| Compound | Symmetry | Method | Theoretical band gap [eV] | expt. |
|---|---|---|---|---|
| LaMg2NbN4 | Pnma | DD-RSH-CAM with spin-orbit coupling | 3.60 | - |
| dipotassium triselenide | Cmc21, #36 | HSE06 | 1.50 | - |
| spinel MgRh2O4 | - | DD-r2SCANH with spin-orbit coupling | 3.30 | - |
| aluminum monophosphide | P42/mnm, #136 | HSE06 | 2.51 | AlP (F-43m): band gap 2.5 eV (0 K) |